Calculated properties

gaseous MgCp2(OH2) by PBE0-D3(BJ) → dipole moment 3.86 D, HOMO energy level -5.84 eV, theoretical H-L gap 5.01 eV, ZPE 502.8 kJ mol⁻¹, standard molar entropy at 298 K 472 J/(mol K), harmonic wavenumber of the strongest infrared band 785 1/cm
isolated neutral Fe–Ge atom pair, lowest state found, a positive value means Ge is the positive end of the dipole by scalar-relativistic r²SCAN → electric dipole moment at an internuclear distance of 0.25 Å -1.16 D, electric dipole moment at an internuclear distance of 0.3 Å -0.26 D, electric dipole moment at an internuclear distance of 0.35 Å 1.62 D, electric dipole moment at an internuclear distance of 0.4 Å -0.44 D, electric dipole moment at an internuclear distance of 0.45 Å -0.39 D, electric dipole moment at an internuclear distance of 0.5 Å -0.18 D
gaseous TiCl3(NHtBu), name: (tert-butylamido)trichlorotitanium by ωB97M-V without VV10//ωB97X-D3(BJ) → dipole moment 4.02 D
gaseous SiBr4, from the crystal with space group Pa-3, 8 formula units per primitive cell by rev-vdW-DF2 → dipole moment 0.00 D, lowest harmonic vibrational frequency 81 1/cm, average silicon–bromine bond length 2.211 Å
gaseous In(NEt2) by PBE0-D3(BJ) → dipole moment 0.19 D, HOMO energy level -5.52 eV, theoretical H-L gap 4.35 eV, ZPE 359.5 kJ mol⁻¹, standard molar entropy at 298 K 377 J/(mol K), harmonic wavenumber of the strongest infrared band 2934 1/cm
isolated neutral Mn–Ni atom pair, lowest state found, a positive value means Ni is the positive end of the dipole by scalar-relativistic r²SCAN → electric dipole moment at an internuclear distance of 0.25 Å 0.23 D, electric dipole moment at an internuclear distance of 0.3 Å -0.38 D, electric dipole moment at an internuclear distance of 0.35 Å -1.84 D, electric dipole moment at an internuclear distance of 0.4 Å -3.12 D, electric dipole moment at an internuclear distance of 0.45 Å -1.75 D, electric dipole moment at an internuclear distance of 0.5 Å -1.32 D
gaseous SiF2I2, name: difluorodiiodosilane by ωB97M-V without VV10//ωB97X-D3(BJ) → dipole moment 1.19 D
gaseous Al(CH3O)(CH3)Cl by ωB97X-D3(BJ) → dipole moment 1.05 D
gaseous MoH(OSiH3)Cp2 by ωB97X-D3(BJ) → dipole moment 4.59 D
gaseous Hf(NMe2)3(hfac), hfac: hexafluoroacetylacetonato by PBE0-D3(BJ) → dipole moment 0.74 D, HOMO energy level -5.85 eV, theoretical H-L gap 2.89 eV, ZPE 819.4 kJ mol⁻¹, standard molar entropy at 298 K 764 J/(mol K), harmonic wavenumber of the strongest infrared band 1244 1/cm
isolated neutral Ar–W atom pair, lowest state found, a positive value means W is the positive end of the dipole by scalar-relativistic r²SCAN → electric dipole moment at an internuclear distance of 2.2 Å -3.44 D, electric dipole moment at an internuclear distance of 2.4 Å -2.75 D, electric dipole moment at an internuclear distance of 2.6 Å -2.09 D, electric dipole moment at an internuclear distance of 2.8 Å -1.53 D, electric dipole moment at an internuclear distance of 3 Å -1.08 D, electric dipole moment at an internuclear distance of 3.25 Å -0.67 D
isolated neutral Li–Na atom pair, lowest state found, a positive value means Na is the positive end of the dipole by scalar-relativistic r²SCAN → electric dipole moment at an internuclear distance of 0.6 Å 0.97 D, electric dipole moment at an internuclear distance of 0.7 Å 1.25 D, electric dipole moment at an internuclear distance of 0.8 Å 1.25 D, electric dipole moment at an internuclear distance of 0.9 Å 1.16 D, electric dipole moment at an internuclear distance of 1 Å 1.04 D, electric dipole moment at an internuclear distance of 1.1 Å 0.92 D
gaseous NEt3, name: triethylamine by ωB97M-V without VV10//ωB97X-D3(BJ) → dipole moment 0.57 D, static electronic polarizability (αxx + αyy + αzz)/3 12.9 Å^3
isolated neutral B–Hg atom pair, lowest state found, a positive value means Hg is the positive end of the dipole by scalar-relativistic r²SCAN → electric dipole moment at an internuclear distance of 1.1 Å 0.42 D, electric dipole moment at an internuclear distance of 1.2 Å 0.81 D, electric dipole moment at an internuclear distance of 1.3 Å 1.12 D, electric dipole moment at an internuclear distance of 1.4 Å 1.35 D, electric dipole moment at an internuclear distance of 1.5 Å 1.52 D, electric dipole moment at an internuclear distance of 1.6 Å 1.62 D
gaseous CuCl(NMe3), name: chloro(trimethylamine)copper by ωB97M-V without VV10//ωB97X-D3(BJ) → dipole moment 8.79 D
gaseous AlF3(py), py: pyridine by PBE0-D3(BJ) → dipole moment 8.65 D, HOMO energy level -9.05 eV, theoretical H-L gap 6.55 eV, ZPE 261.9 kJ mol⁻¹, standard molar entropy at 298 K 408 J/(mol K), harmonic wavenumber of the strongest infrared band 868 1/cm
gaseous ReMe, name: methylrhenium by ωB97M-V without VV10//ωB97X-D3(BJ) → dipole moment 0.37 D
gaseous WCpH2, name: (cyclopentadienyl)dihydridotungsten by ωB97M-V without VV10//ωB97X-D3(BJ) (remark: a ground state's spin is unsure) → dipole moment 3.99 D
gaseous TeCl(SMe), name: chloro(methanethiolato)tellurium by ωB97M-V without VV10//ωB97X-D3(BJ) → dipole moment 2.39 D
gaseous MoH(CH2CHCH2)(NH2)Cp(CO) by ωB97X-D3(BJ) → dipole moment 2.81 D
gaseous ZnHI, name: hydridoiodozinc by ωB97M-V without VV10//ωB97X-D3(BJ) → dipole moment 1.29 D
isolated neutral Cl–Fe atom pair, lowest state found, a positive value means Fe is the positive end of the dipole by scalar-relativistic r²SCAN → electric dipole moment at an internuclear distance of 0.5 Å 0.65 D, electric dipole moment at an internuclear distance of 0.6 Å 2.66 D, electric dipole moment at an internuclear distance of 0.7 Å 4.18 D, electric dipole moment at an internuclear distance of 0.8 Å 3.18 D, electric dipole moment at an internuclear distance of 0.9 Å 2.36 D, electric dipole moment at an internuclear distance of 1 Å 0.45 D
gaseous BFI, name: fluoroiodoboron by ωB97M-V without VV10//ωB97X-D3(BJ) → dipole moment 0.11 D
gaseous AgF2, name: silver difluoride by ωB97M-V without VV10//ωB97X-D3(BJ) → dipole moment 0.01 D